DFT results

hafnium tantalum silicide HfTa2Si2 (#127) by DFT-r2SCAN → D(E) averaged from about 0.4 eV below to about 0.4 eV above EF 0.255 states/eV per atom